Calculated properties

compound, space group, system, theory, result
Zn2AuAlS4, I-42m, -, ensemble Monte Carlo (on r2SCAN's valleys corrected by HSE06), "electron velocity roll-off from the peak field E_p to 2E_p 32 %; electron v_d,max 1.76 10⁷ cm/s; transient electron drift velocity averaged over the initial 50 nm at 100 kV/cm 1.99 10⁷ cm/s; v_drift (electrons, F = 100 kV/cm) 1.63 10⁷ cm/s"
wurtzite zinc telluride, -, "temperature: 600, bands: hse06, carriers: holes, doping: 19", r2SCAN's bands fitted to HSE06's (with spin-orbit coupling), input bandgap (HSE06+SOC) 2.04 eV
Pd2AuHg intermetallic, Fm-3m, -, r2SCAN, "width of the hyperbolic energy window 0.00 eV; CIELAB chroma 6.8; CIE 1976 lightness (L*) 81; a* value -1; CIE 1976 colour parameter b* 7; minimum principal-axis plasma energy ħω_p,min 5.82 eV"
Ta4Ru intermetallic, R-3m, -, "r2SCAN, from the Fermi surface", mean plasma frequency 5.20 eV